Simulation summary

Crystal; System; Functional; Remark; Binding energy (positive if bound) relative to interstitial H 6.0 Å into the amorphous InGaZnO4 (Fermi level at the VBM of amorphous InGaZnO4) [eV]; Binding energy (positive if bound) relative to interstitial H 6.0 Å into the amorphous InGaZnO4 (Fermi level at mid-gap of amorphous InGaZnO4) [eV]; Binding energy (positive if bound) relative to interstitial H 6.0 Å into the amorphous InGaZnO4 (Fermi level at the CBM of amorphous InGaZnO4) [eV]
Si replacing Ga, plus added H, near the interface of an amorphous SiO2 layer on amorphous InGaZnO4; 2.5 angstroms inside the InGaZnO4 (amorphous) from interface 1; DFT-HSE06; "one site in one model; not checked against measurements"; -0.37; -0.37; -0.37